| Compound | Case | Theory | Remark | Nuclear quadrupole coupling constant C_Q of ¹⁷O [MHz] |
|---|---|---|---|---|
| InGaZnO4 in the amorphous phase | O atom (bonded to 2 In, 1 Ga and 1 Zn at 1.84 to 2.30 Å), defect-free, quenched sample 2 | HSE06 on r2SCAN geometries | such values missed their lab check; a learned potential made the glass; the sign means little, as η is near 1 | -3.15 |